{"formula": "a single Hf adatom on Al(110)", "xc": "RPBE", "remark": "the same calculation in r2SCAN+rVV10 missed its lab check on metal adatoms; the adatom is metastable, as it's lower once it enters or rearranges the surface", "adatom adsorption energy, E_ads = E(slab+atom) − E(slab) − E(atom) [eV]": -4.921}
{"formula": "gaseous In(O2CH)", "case": "name: (formato)indium", "xc": "binary-encounter-Bethe (BEB) theory on Hartree-Fock orbitals with an ωB97M-V threshold", "remark": "this method missed its lab check", "peak electron-impact TICS [Å²]": 8.38}
{"formula": "ferroelectric orthorhombic HfO2", "case": "Ti-Zr pair (Ti_Hf–Zr_Hf), charge -1, spin 1/2, about C1 symmetry, nucleus: Hf with 7 O at 2.05 to 2.26 Å, 3.54 Å from the atom with the most spin", "xc": "HSE", "remark": "hardly checked against measurements for such a metal; the electron may be partly the host's own; the isotropic part lacks core polarization", "¹⁷⁷Hf HFC principal value A_ii (lowest in magnitude) [MHz]": 4.42, "¹⁷⁷Hf A-tensor eigenvalue of intermediate magnitude [MHz]": 4.63, "largest-magnitude principal value of the ¹⁷⁷Hf hyperfine tensor [MHz]": 5.13}
{"formula": "polar orthorhombic (Pca21) Hf0.5Zr0.5O2 with Er on 6.25% of the cation sites and compensating vacancies on 1.56% of the O sites", "case": "(001) film at 0% biaxial strain, one quasi-random Hf15Zr15Er2O63 cell, uniform polarization reversal with oxygen crossing the cation planes, through Pbcm", "xc": "DFT-LDA", "remark": "the same calculation in r2SCAN+rVV10 missed its lab check; real films switch at far lower fields", "intrinsic coercive field from max. dE/dP along the path, forward switching [MV/cm]": 18.3, "homogeneous-switching coercive field from the path's steepest slope, backward [MV/cm]": 17.1}
{"formula": "a-In-Ga-O (cation ratio In:Ga = 1:5)", "case": "Ga atom (with a share of the trapped electrons; neighbours O at 1.85, 1.86 and 1.92 Å; nearest metal Ga at 2.44 Å; 4.18 Å from the defect) at interstitial H (charge -1; as a hydroxyl; nearest metals Ga at 2.6 Å, Ga at 2.6 Å, Ga at 2.7 Å, Ga at 2.8 Å and Ga at 3.0 Å)", "xc": "HSE06 ΔSCF on r2SCAN geometries", "remark": "not checked against measurements; a learned potential made the glass; metals trap two of the electrons, and in HSE06 such forms are almost never as stable as charge +1; includes a lasting rearrangement of the glass; without the cell's charged background, about 0.2 eV higher per unit of positive charge", "core-electron binding energy shift ΔCEBE of Ga 2p from the Ga mean in the defect-free film [eV]": -0.53}
{"formula": "Ni3Al", "sg": "Pm-3m", "case": "randomly placed Al atoms on Ni sites, 5.8 per 100 lattice sites, or 8% of the Ni sites, begun with parallel moments", "xc": "r2SCAN on PBEsol geometries", "remark": "any ferromagnetism of this host is weak, and may not be real; this functional tends to overestimate metals' moments", "density of states at the Fermi level [states/(eV atom)]": 0.53}
{"formula": "nitrogen adatom on osmium (0001)", "xc": "GGA-PBEsol", "remark": "the same calculation in r2SCAN+rVV10 missed its lab check on barriers", "hopping diffusion barrier E_hop along the lowest-barrier direction [eV]": 1.025}
{"formula": "formation of IrH2(CH3)(PF3)3 from IrH(PF3)3 and CH4 by gas-phase oxidative addition", "xc": "transition-state theory with Eckart tunneling on ωB97M-V//ωB97X-D3(BJ)", "remark": "this method missed its lab check on rates; may be far slower at low pressure", "log₁₀[k_∞(100 °C)/(cm³ molec⁻¹ s⁻¹)]": -20.1, "log₁₀[k_∞(200 °C)/(cm³ molec⁻¹ s⁻¹)]": -18.7, "log₁₀[k_∞(300 °C)/(cm³ molec⁻¹ s⁻¹)]": -17.7, "log₁₀[k_∞(400 °C)/(cm³ molec⁻¹ s⁻¹)]": -17.0}